Simulation summary

We ran mBEEF on the orthorhombic In$_5$PAs$_4$(100) surface (#44) (8.5 Å thick layer) (remark: doubtful: it includes the strain energy of another functional's geometry) and found that its surface energy is 0.5 J/m2.